DFT results

MgFeTi4O10 in Amm2, at 300 K by r²SCAN+U => lattice thermal conductivity (a) 6.8 W/(m K), lattice thermal conductivity (b) 8.1 W/(m K), lattice thermal conductivity (c) 7.8 W/(m K)
FeInTeO₆ in P4₂nm, No. 102, calculated at 300 K by r²SCAN+U => lattice thermal conductivity (a) 14 W/(m K), lattice thermal conductivity (b) 14 W/(m K), lattice thermal conductivity (c) 14 W/(m K)
SrAlGeF in P4/nmm, at 600 K by r²SCAN (remark: metallic, and in good metals electrons carry most of the heat; the lattice part leaves out scattering by electrons, so may be too high) => lattice thermal conductivity (a) 3.8 W/(m K), lattice thermal conductivity (b) 3.8 W/(m K), lattice thermal conductivity (c) 1.6 W/(m K)
AuSiP in R3m, No. 160, calculated at 600 K by r²SCAN => lattice thermal conductivity 9.7 W/(m K), isotopically pure lattice thermal conductivity 9.7 W/(m K), lattice thermal conductivity in 100 nm grains 7.2 W/(m K), lattice thermal diffusivity 5.0 mm²/s, isochoric heat capacity 1.95 MJ/(m³ K), heat capacity weighted anharmonic linewidth percent of frequency 5.7
AlPTe₄ in P4̄2c, No. 112, calculated at 300 K by r²SCAN+rVV10 => lattice thermal conductivity (a) 0.93 W/(m K), lattice thermal conductivity (b) 0.93 W/(m K), lattice thermal conductivity (c) 0.63 W/(m K)
RbGa₃ in I4̄m2, No. 119, calculated at 300 K by r²SCAN => lattice thermal conductivity 1.5 W/(m K), isotopically pure lattice thermal conductivity 1.5 W/(m K), lattice thermal conductivity in 100 nm grains 1.1 W/(m K), lattice thermal diffusivity 0.94 mm²/s, isochoric heat capacity 1.62 MJ/(m³ K), heat capacity weighted anharmonic linewidth percent of frequency 2.1
Ca2InRuO6 in P21/c, at 300 K by r²SCAN => lattice thermal conductivity (a) 4.8 W/(m K), lattice thermal conductivity (b) 4.8 W/(m K), lattice thermal conductivity (c) 4.8 W/(m K)
Mg₂MnWO₆ in R3, No. 146, calculated at 600 K by r²SCAN+U => lattice thermal conductivity 3.0 W/(m K), isotopically pure lattice thermal conductivity 3.1 W/(m K), lattice thermal conductivity in 100 nm grains 2.4 W/(m K), lattice thermal diffusivity 0.87 mm²/s, isochoric heat capacity 3.51 MJ/(m³ K), heat capacity weighted anharmonic linewidth percent of frequency 4.6
Nd₃MnGaS₇ in P6₃, No. 173, calculated at 300 K by r²SCAN => lattice thermal conductivity 1.8 W/(m K), isotopically pure lattice thermal conductivity 1.9 W/(m K), lattice thermal conductivity in 100 nm grains 1.3 W/(m K), lattice thermal diffusivity 1.1 mm²/s, isochoric heat capacity 1.71 MJ/(m³ K), heat capacity weighted anharmonic linewidth percent of frequency 2.4
P-gold(I) bromide, calculated at 300 K by r²SCAN+rVV10 => lattice thermal conductivity (a) 1.1 W/(m K), lattice thermal conductivity (b) 1.1 W/(m K), lattice thermal conductivity (c) 0.30 W/(m K)
MgMnB2O5 in P-1, at 300 K by r²SCAN+U => lattice thermal conductivity 5.3 W/(m K), isotopically pure lattice thermal conductivity 5.3 W/(m K), lattice thermal conductivity in 100 nm grains 3.9 W/(m K), lattice thermal diffusivity 2.0 mm²/s, isochoric heat capacity 2.61 MJ/(m³ K), heat capacity weighted anharmonic linewidth percent of frequency 2.1
orthorhombic perovskite terbium orthoferrite, calculated at 600 K by r²SCAN+U => lattice thermal conductivity (a) 2.9 W/(m K), lattice thermal conductivity (b) 2.9 W/(m K), lattice thermal conductivity (c) 3.1 W/(m K)